DFT results

| crystal | space group | system | theory | remark | charge-state transition level (+/0) referenced to the VBM [eV] | charge-state transition level (+/0) under the CBM [eV] |
|---|---|---|---|---|---|---|
| BPS₄ (boron thiophosphate) | I222, no. 23 | S vacancy (V_S) | DD-RSH-CAM | further charges may be stable | 0.61 | 3.34 |
| GaN (gallium mononitride) | - | Be interstitial paired with a Li-on-Ga substitution (Beᵢ–Li_Ga) | HSE06 | Li_Ga–Be_i(0) can rearrange into a lower defect; Li_Ga–Be_i(0) is lower with its parts further apart; Li_Ga–Be_i can rearrange into a lower defect | 0.43 | 2.76 |